Computed values

| Formula | Space group | Case | Method | Remark | Change in rigid work of separation per In atom relative to the pure crystal [eV] | Rigid-block cohesive strength estimated at the separation of maximum traction in r2SCAN [GPa] | Relative change in peak traction compared with the pure crystal, estimated at the r2SCAN peak opening [%] |
|---|---|---|---|---|---|---|---|
| elemental silicon | Fd-3m | (111) cleavage through a layer of substitutional In on Si sites, Γ_In = 1.95 nm⁻² (1 per 4 primitive 2D cells), cell charge q = 0, cleaved between atomic planes spaced by 2.36 Å | r2SCAN+rVV10 on r2SCAN geometries | not checked against measurements | -0.54 | 21.3 | -6.3 |